gas-phase reaction Ti(C5Me5)(OMe)3 → Ti(C5Me5)(OMe)2 + OMe by a collision-limit estimate on ωB97M-V//PBE0-D3(BJ) (remark: not checked against measurements) -> log10 of an upper bound on the high-pressure rate constant in s⁻¹ at 200 °C -18.1, log10 of an upper bound on the high-pressure rate constant in s⁻¹ at 300 °C -11.5, log10 of an upper bound on the high-pressure rate constant in s⁻¹ at 400 °C -6.9
gas-phase reaction SnMe3F → SnMe2F + Me by a collision-limit estimate on CCSD(T)//PBE0-D3(BJ) (remark: not checked against measurements) -> log10 of an upper bound on the high-pressure rate constant in s⁻¹ at 200 °C -13.9, log10 of an upper bound on the high-pressure rate constant in s⁻¹ at 300 °C -8.2, log10 of an upper bound on the high-pressure rate constant in s⁻¹ at 400 °C -4.2
gas-phase reaction IrCp(chd) → IrCp + chd, chd: 1,3-cyclohexadiene by a collision-limit estimate on CCSD(T)//PBE0-D3(BJ) (remark: not checked against measurements) -> log10 of an upper bound on the high-pressure rate constant in s⁻¹ at 200 °C -31.4, log10 of an upper bound on the high-pressure rate constant in s⁻¹ at 300 °C -22.3, log10 of an upper bound on the high-pressure rate constant in s⁻¹ at 400 °C -15.9
gas-phase reaction InCl2(NiPr2) → InCl2 + NiPr2 by a collision-limit estimate on PBE0-D3(BJ) (remark: not checked against measurements) -> log10 of an upper bound on the high-pressure rate constant in s⁻¹ at 200 °C -4.6, log10 of an upper bound on the high-pressure rate constant in s⁻¹ at 300 °C -0.3, log10 of an upper bound on the high-pressure rate constant in s⁻¹ at 400 °C 2.7
gas-phase reaction [VH4]2 → 2 VH4 by a collision-limit estimate on ωB97M(2)//PBE0-D3(BJ) (remark: not checked against measurements; a species has a lower, rearranged form) -> log10 of an upper bound on the high-pressure rate constant in s⁻¹ at 200 °C -15.5, log10 of an upper bound on the high-pressure rate constant in s⁻¹ at 300 °C -9.7, log10 of an upper bound on the high-pressure rate constant in s⁻¹ at 400 °C -5.7
the gas-phase reaction P(SiMe3)Cl2 → PCl2 + SiMe3 by a collision-limit estimate on ωB97M(2)//PBE0-D3(BJ) (remark: not checked against measurements) -> log10 of an upper bound on the high-pressure rate constant in s⁻¹ at 200 °C -12.6, log10 of an upper bound on the high-pressure rate constant in s⁻¹ at 300 °C -7.0, log10 of an upper bound on the high-pressure rate constant in s⁻¹ at 400 °C -3.2
the gas-phase reaction TiCl3(NMe2) → TiCl3 + NMe2 by a collision-limit estimate on CCSD(T)//PBE0-D3(BJ) (remark: not checked against measurements) -> log10 of an upper bound on the high-pressure rate constant in s⁻¹ at 200 °C -16.3, log10 of an upper bound on the high-pressure rate constant in s⁻¹ at 300 °C -10.1, log10 of an upper bound on the high-pressure rate constant in s⁻¹ at 400 °C -5.8
gas-phase reaction SnH3I → SnH3 + I by a collision-limit estimate on PBE0-D3(BJ) (remark: not checked against measurements) -> log10 of an upper bound on the high-pressure rate constant in s⁻¹ at 200 °C -13.6, log10 of an upper bound on the high-pressure rate constant in s⁻¹ at 300 °C -8.4, log10 of an upper bound on the high-pressure rate constant in s⁻¹ at 400 °C -4.8
gas-phase reaction SnMe3(OH) → SnMe2(OH) + Me by a collision-limit estimate on ωB97M-V//PBE0-D3(BJ) (remark: not checked against measurements) -> log10 of an upper bound on the high-pressure rate constant in s⁻¹ at 200 °C -13.6, log10 of an upper bound on the high-pressure rate constant in s⁻¹ at 300 °C -8.0, log10 of an upper bound on the high-pressure rate constant in s⁻¹ at 400 °C -4.1
gas-phase reaction [In(OiPr)3]2 → 2 In(OiPr)3 by a collision-limit estimate on ωB97M-V//PBE0-D3(BJ) (remark: not checked against measurements) -> log10 of an upper bound on the high-pressure rate constant in s⁻¹ at 200 °C -6.7, log10 of an upper bound on the high-pressure rate constant in s⁻¹ at 300 °C -2.1, log10 of an upper bound on the high-pressure rate constant in s⁻¹ at 400 °C 1.0
gas-phase reaction Bi(nPr)3 → Bi(nPr)2 + nPr by a collision-limit estimate on ωB97M(2)//PBE0-D3(BJ) (remark: not checked against measurements) -> log10 of an upper bound on the high-pressure rate constant in s⁻¹ at 200 °C -2.5, log10 of an upper bound on the high-pressure rate constant in s⁻¹ at 300 °C 1.5, log10 of an upper bound on the high-pressure rate constant in s⁻¹ at 400 °C 4.4
gas-phase reaction TaEt → Ta + Et by a collision-limit estimate on CCSD(T)//PBE0-D3(BJ) (remark: not checked against measurements; spin-orbit coupling is treated only roughly) -> log10 of an upper bound on the high-pressure rate constant in s⁻¹ at 200 °C -5.3, log10 of an upper bound on the high-pressure rate constant in s⁻¹ at 300 °C -1.6, log10 of an upper bound on the high-pressure rate constant in s⁻¹ at 400 °C 1.0
gas-phase reaction Si(OMe)3(OEt) → Si(OMe)2(OEt) + OMe by a collision-limit estimate on PBE0-D3(BJ) (remark: not checked against measurements) -> log10 of an upper bound on the high-pressure rate constant in s⁻¹ at 200 °C -34.2, log10 of an upper bound on the high-pressure rate constant in s⁻¹ at 300 °C -24.8, log10 of an upper bound on the high-pressure rate constant in s⁻¹ at 400 °C -18.2
gas-phase reaction TeCl(NCO) → TeCl + NCO by a collision-limit estimate on r2SCAN-D4//PBE0-D3(BJ) (remark: not checked against measurements; spin-orbit coupling is treated only roughly) -> log10 of an upper bound on the high-pressure rate constant in s⁻¹ at 200 °C -9.0, log10 of an upper bound on the high-pressure rate constant in s⁻¹ at 300 °C -4.5, log10 of an upper bound on the high-pressure rate constant in s⁻¹ at 400 °C -1.3
gas-phase reaction [YPh3]2 → 2 YPh3 by a collision-limit estimate on ωB97M(2)//PBE0-D3(BJ) (remark: not checked against measurements) -> log10 of an upper bound on the high-pressure rate constant in s⁻¹ at 200 °C -13.7, log10 of an upper bound on the high-pressure rate constant in s⁻¹ at 300 °C -7.6, log10 of an upper bound on the high-pressure rate constant in s⁻¹ at 400 °C -3.2
the gas-phase reaction Ba(OEt)2 → Ba(OEt) + OEt by a collision-limit estimate on CCSD(T)//PBE0-D3(BJ) (remark: not checked against measurements) -> log10 of an upper bound on the high-pressure rate constant in s⁻¹ at 200 °C -24.0, log10 of an upper bound on the high-pressure rate constant in s⁻¹ at 300 °C -16.5, log10 of an upper bound on the high-pressure rate constant in s⁻¹ at 400 °C -11.2